crystal, space group, system, lab value, method, ionization energy [eV]
2H-SnS2, P-3m1, "sheet, 3 layers", SnS2 (P-3m1): ionisation energy = 6.54 eV, HSE03, 7.1
ZnWO4, C2/c, "sheet, 1 layer", -, rVV10, 7.7